Simulation summary

Task: estimate the one-shot HSE06 on r²SCAN+rVV10 orbitals and geometries result for a substrate-free film with 6 layers of cations cut parallel to (100) from a theta-phase Al2O3 crystal (C2/m) (Miller indices referred to a 11.8 × 2.9 × 5.6 Å cell, 2×1 surface cell, 1 NH3 adsorbed per 33 Å² cell on each surface) (remark: not checked against measurements; the lowest empty level may be a vacuum state; sensitive to the arrangement of H; the k-mesh can miss a band edge).
Answer: average electron affinity (EA) of the top and bottom surfaces 0.66 eV and theoretical E_g (counting any surface states) 4.62 eV

Q: What does r2SCAN meta-GGA give for CaCo2Si2 in I4/mmm (remark: not checked against measurements)?
A: The PDOS_Si-s(E_F)/ΣPDOS(E_F) is 4 %, the Si-p fraction of the projected DOS at the Fermi energy is 29 % and the percentage Si d character of the projected density of states at the Fermi level is 1 %.

Q: What does transition-state theory on optB88-vdW//r²SCAN+rVV10 give for the reaction [C5H4N]* + Hf(NEtMe)4 → NEtMe* + [C5H4N]Hf(NEtMe)3* (Hf(NEtMe)4 = tetrakis(ethylmethylamido)hafnium) at a full inhibitor layer of pyridine (bound by pyridine → C5H4N* + ½ H2; 4.7 per nm²), less one molecule per cell, on clean copper (111) surface (10 Pa gas pressure, 1.48 nm² cell) (remark: not checked against measurements; a surface atom is drawn up, over an unknown barrier; from a constrained structure, not a true saddle; the final products' energy is unknown; with estimated vibrations)?
A: The log10 of the net turnover frequency in s⁻¹ at 150 °C, neglecting competing reactions is -21.0, the log10 of the net turnover frequency in s⁻¹ at 250 °C, neglecting competing reactions is -17.8 and the log10 of the net turnover frequency in s⁻¹ at 350 °C, neglecting competing reactions is -15.6.

Task: estimate the r²SCAN+rVV10 result for a single Ir adatom on Ir(111) with 1.5% in-plane biaxial compression (remark: this method missed its lab check on metal adatoms).
Answer: adsorption energy relative to the free atom (negative = bound) -5.277 eV